First-principles data

We ran DFT (r2SCAN) on IrPdCuSn [F-43m] and found that its ε′(633 nm) is -3.7 and its imaginary part of the relative permittivity at 633 nm is 12. We ran DFT (r2SCAN) on Ba1 H9 Re1 [P63/mmc] and found that its energy separation ΔE to the next valence band is 0.00 eV.